Calculated properties

According to r²SCAN+rVV10, N dopant on the O site at the 180° (010) domain wall in orthorhombic Pca2_1 ZrO2 (with the tetragonal pattern kept and the polar layers in register, charge -1, defect at (0.25, 0.25, 0.25) of the non-polar parent's cell, 4-fold O site, one defect per 54 Å² of wall) has a shortest bond of N (at its best place at the wall) of 2.10 Å, a Bader charge of N (at its best place at the wall) of -1.68 e, a shortest bond of N (in its preferred domain) of 2.10 Å and a Bader charge of N (in its preferred domain) of -1.68 e.